{"compound": "amorphous phase of InGaZnO4 (270 K/ps quench)", "system": "H atom (of a hydroxyl; nearest O at 1.027 and 1.53 Å; its O has Zn at 2.09 Å (which has 4 O), In at 2.18 Å (5 O), In at 2.23 Å (5 O)) at interstitial H (charge +1; as a hydroxyl; nearest metals In at 2.4 Å, In at 2.6 Å, Zn at 2.8 Å, Zn at 2.8 Å and Ga at 2.8 Å)", "method": "LAK on r²SCAN geometries", "remark": "such values missed their lab check, which had only other elements; a learned potential made the glass", "electric quadrupole coupling constant C_Q of the ²H nucleus [MHz]": 0.137, "ηQ": 0.10}
{"compound": "amorphous multicomponent oxide with In, Ga and Zn cations in a mole ratio of 1:3:2", "system": "H atom (of a hydroxyl; nearest O at 0.972 and 2.07 Å; its O has Zn at 2.02 Å (which has 4 O), Ga at 2.14 Å (6 O), In at 2.28 Å (5 O)) at interstitial H (charge +1; as a hydroxyl; nearest metals Zn at 2.4 Å, Zn at 2.5 Å, Ga at 2.6 Å, Zn at 2.7 Å and In at 2.7 Å)", "method": "r2SCAN", "remark": "such values missed their lab check, which had only other elements; a learned potential made the glass", "electric quadrupole coupling constant C_Q of the ²H nucleus [MHz]": 0.276, "ηQ": 0.06}
{"compound": "amorphous In-Ga-Zn oxide (In:Ga:Zn = 1:2:1)", "system": "H atom (neighbours Ga at 1.66 Å (which has 3 O), In at 1.93 Å (4 O); nearest O at 2.51 and 2.70 Å) at an O vacancy holding one H (charge +1; as H on metal; the missing O was bonded to 1 In, 1 Ga and 1 Zn; nearest metals Ga at 1.8 Å, In at 2.1 Å, Zn at 2.5 Å, Ga at 2.8 Å and Zn at 3.4 Å)", "method": "LAK on r²SCAN geometries", "remark": "such values missed their lab check, which had only other elements; a learned potential made the glass", "electric quadrupole coupling constant C_Q of the ²H nucleus [MHz]": 0.060, "ηQ": 0.40}
{"compound": "amorphous multicomponent oxide with In, Ga and Zn cations in a mole ratio of 2:1:1", "system": "H atom (neighbours Zn at 1.65 Å (which has 3 O), Zn at 1.81 Å (3 O); nearest O at 2.72 and 2.75 Å) at an O vacancy holding one H (charge +1; as H on metal; the missing O was bonded to 2 In and 2 Zn; nearest metals Zn at 1.8 Å, Zn at 2.0 Å, In at 2.3 Å, In at 2.6 Å and Ga at 3.4 Å)", "method": "r2SCAN", "remark": "such values missed their lab check, which had only other elements; a learned potential made the glass; the sign means little, as η is near 1", "electric quadrupole coupling constant C_Q of the ²H nucleus [MHz]": 0.040, "ηQ": 0.93}
{"compound": "amorphous multicomponent oxide with In, Ga and Zn cations in a mole ratio of 4:2:3", "system": "H atom (neighbours In at 1.83 Å (which has 5 O), In at 2.09 Å (3 O); nearest O at 2.43 and 2.53 Å) at an O vacancy holding one H (charge -1; as H on metal; the missing O was bonded to 3 In; nearest metals In at 1.4 Å, In at 2.1 Å, In at 2.3 Å, Zn at 2.9 Å and Zn at 3.3 Å)", "method": "r2SCAN", "remark": "such values missed their lab check, which had only other elements; a learned potential made the glass; it may ionize in a larger cell; metals trap two of the electrons, and in HSE06 such forms are almost never as stable as charge +1", "electric quadrupole coupling constant C_Q of the ²H nucleus [MHz]": 0.051, "ηQ": 0.20}
{"compound": "amorphous multicomponent oxide with In, Ga and Zn cations in a mole ratio of 1:3:6", "system": "H atom (neighbours Ga at 1.65 Å (which has 3 O), Zn at 1.94 Å (3 O); nearest O at 2.65 and 2.81 Å) at an O vacancy holding one H (charge +1; as H on metal; the missing O was bonded to 2 Ga and 2 Zn; nearest metals Ga at 1.9 Å, Zn at 2.1 Å, Zn at 2.5 Å, Ga at 3.0 Å and Zn at 3.1 Å)", "method": "HSE06 on r²SCAN geometries", "remark": "such values missed their lab check, which had only other elements; a learned potential made the glass", "electric quadrupole coupling constant C_Q of the ²H nucleus [MHz]": 0.048, "ηQ": 0.59}
{"compound": "amorphous In-Ga-Zn oxide (In:Ga:Zn = 3:1:2)", "system": "H atom (neighbours Ga at 1.59 Å (which has 3 O), In at 2.03 Å (4 O); nearest O at 2.55 and 2.80 Å) at an O vacancy holding one H (charge +1; as H on metal; the missing O was bonded to 1 In, 1 Ga and 2 Zn; nearest metals Ga at 1.7 Å, In at 2.2 Å, Zn at 2.9 Å, Zn at 3.0 Å and Zn at 3.0 Å)", "method": "LAK on r²SCAN geometries", "remark": "such values missed their lab check, which had only other elements; a learned potential made the glass; includes a lasting rearrangement of the glass", "electric quadrupole coupling constant C_Q of the ²H nucleus [MHz]": 0.072, "ηQ": 0.40}
{"compound": "In2O3 in the amorphous state", "system": "H atom (neighbours In at 1.79 Å (which has 5 O), In at 1.86 Å (4 O); nearest O at 2.31 and 2.59 Å) at interstitial H (charge -1; as H on metal; nearest metals In at 1.8 Å, In at 1.9 Å, In at 2.8 Å, In at 2.9 Å and In at 3.5 Å)", "method": "LAK on r²SCAN geometries", "remark": "such values missed their lab check, which had only other elements; a learned potential made the glass; usually not the lowest form at this charge", "electric quadrupole coupling constant C_Q of the ²H nucleus [MHz]": 0.081, "ηQ": 0.13}
{"compound": "amorphous multicomponent oxide with In, Ga and Zn cations in a mole ratio of 4:1:1", "system": "H atom (of a hydroxyl; nearest O at 0.977 and 1.87 Å; its O has Ga at 1.90 Å (which has 4 O), Zn at 2.10 Å (5 O)) at interstitial H (charge -1; as a hydroxyl; nearest metals Ga at 2.3 Å, In at 2.4 Å, In at 2.6 Å, Zn at 2.7 Å and In at 2.7 Å)", "method": "r2SCAN", "remark": "such values missed their lab check, which had only other elements; a learned potential made the glass; metals trap two of the electrons, and in HSE06 such forms are almost never as stable as charge +1", "electric quadrupole coupling constant C_Q of the ²H nucleus [MHz]": 0.251, "ηQ": 0.04}
{"compound": "amorphous multicomponent oxide with In, Ga and Zn cations in a mole ratio of 2:1:2", "system": "H atom (neighbours Zn at 1.59 Å (which has 3 O), In at 2.18 Å (5 O); nearest O at 2.54 and 2.83 Å) at an O vacancy holding two H (charge 0; as two H on metals; the missing O was bonded to 2 In, 1 Ga and 1 Zn; nearest metals Zn at 1.9 Å, In at 2.2 Å, Ga at 2.3 Å, In at 2.6 Å and Zn at 3.1 Å)", "method": "LAK on r²SCAN geometries", "remark": "such values missed their lab check, which had only other elements; a learned potential made the glass; includes a lasting rearrangement of the glass", "electric quadrupole coupling constant C_Q of the ²H nucleus [MHz]": 0.072, "ηQ": 0.04}
{"compound": "amorphous Ga-Zn-O with Ga:Zn = 1:2", "system": "H atom (of a hydroxyl; nearest O at 0.979 and 2.01 Å; its O has Ga at 1.97 Å (which has 4 O), Zn at 1.98 Å (4 O)) at interstitial H (charge +1; as a hydroxyl; nearest metals Zn at 2.3 Å, Ga at 2.4 Å, Ga at 2.8 Å, Zn at 3.0 Å and Zn at 3.1 Å)", "method": "HSE06 on r²SCAN geometries", "remark": "such values missed their lab check, which had only other elements; a learned potential made the glass; includes a lasting rearrangement of the glass", "electric quadrupole coupling constant C_Q of the ²H nucleus [MHz]": 0.258, "ηQ": 0.10}
{"compound": "amorphous In-Ga-Zn oxide (In:Ga:Zn = 1:1:2)", "system": "H atom (neighbours Ga at 1.56 Å (which has 3 O), Zn at 2.06 Å (4 O); nearest O at 2.29 and 2.68 Å) at interstitial H (charge -1; as H on metal; nearest metals Ga at 1.6 Å, Zn at 2.1 Å, Ga at 2.6 Å, Zn at 2.7 Å and Ga at 3.1 Å)", "method": "r2SCAN", "remark": "such values missed their lab check, which had only other elements; a learned potential made the glass; usually not the lowest form at this charge", "electric quadrupole coupling constant C_Q of the ²H nucleus [MHz]": 0.085, "ηQ": 0.08}
{"compound": "amorphous multicomponent oxide with In, Ga and Zn cations in a mole ratio of 5:1:6", "system": "H atom (neighbours Zn at 1.82 Å (which has 4 O), Zn at 1.83 Å (3 O), In at 2.23 Å (5 O); nearest O at 2.44 and 2.50 Å; H at 2.23 Å) at an O vacancy holding two H (charge 0; as two H on metals; the missing O was bonded to 1 In and 3 Zn; nearest metals Zn at 1.9 Å, Zn at 1.9 Å, In at 2.1 Å, Zn at 2.2 Å and In at 3.6 Å)", "method": "HSE06 on r²SCAN geometries", "remark": "such values missed their lab check, which had only other elements; a learned potential made the glass", "electric quadrupole coupling constant C_Q of the ²H nucleus [MHz]": 0.041, "ηQ": 0.70}
{"compound": "amorphous In-Ga-Zn oxide (In:Ga:Zn = 2:3:1)", "system": "H atom (neighbours Ga at 1.61 Å (which has 4 O), Zn at 1.74 Å (3 O); nearest O at 2.45 and 2.54 Å) at interstitial H (charge -1; as H on metal; nearest metals Ga at 1.6 Å, Zn at 1.7 Å, Ga at 2.5 Å, Ga at 3.0 Å and In at 3.0 Å)", "method": "HSE06 on r²SCAN geometries", "remark": "such values missed their lab check, which had only other elements; a learned potential made the glass; usually not the lowest form at this charge; includes a lasting rearrangement of the glass", "electric quadrupole coupling constant C_Q of the ²H nucleus [MHz]": 0.092, "ηQ": 0.07}
{"compound": "amorphous In-Ga oxide (In:Ga = 2:1)", "system": "H atom (of a hydroxyl; nearest O at 0.994 and 1.78 Å; its O has Ga at 1.95 Å (which has 5 O), Ga at 2.03 Å (6 O), In at 2.32 Å (5 O)) at interstitial H (charge +1; as a hydroxyl; nearest metals Ga at 2.5 Å, Ga at 2.6 Å, Ga at 2.6 Å, In at 2.8 Å and In at 2.9 Å)", "method": "HSE06 on r²SCAN geometries", "remark": "such values missed their lab check, which had only other elements; a learned potential made the glass", "electric quadrupole coupling constant C_Q of the ²H nucleus [MHz]": 0.207, "ηQ": 0.04}
{"compound": "amorphous Ga-Zn-O with Ga:Zn = 2:1", "system": "H atom (neighbours Ga at 1.55 Å (which has 3 O); nearest O at 2.64 and 2.69 Å; H at 2.20 Å) at an O vacancy holding two H (charge 0; as two H on metals; the missing O was bonded to 3 Ga; nearest metals Ga at 1.9 Å, Ga at 2.0 Å, Ga at 2.4 Å, Ga at 3.3 Å and Ga at 3.4 Å)", "method": "LAK on r²SCAN geometries", "remark": "such values missed their lab check, which had only other elements; a learned potential made the glass", "electric quadrupole coupling constant C_Q of the ²H nucleus [MHz]": 0.081, "ηQ": 0.10}
{"compound": "amorphous multicomponent oxide with In, Ga and Zn cations in a mole ratio of 5:1:3", "system": "H atom (neighbours In at 1.78 Å (which has 5 O), Zn at 1.86 Å (4 O); nearest O at 2.48 and 2.55 Å) at interstitial H (charge -1; as H on metal; nearest metals In at 1.8 Å, Zn at 1.9 Å, In at 2.7 Å, Zn at 2.8 Å and Zn at 3.6 Å)", "method": "LAK on r²SCAN geometries", "remark": "such values missed their lab check, which had only other elements; a learned potential made the glass; usually not the lowest form at this charge", "electric quadrupole coupling constant C_Q of the ²H nucleus [MHz]": 0.049, "ηQ": 0.56}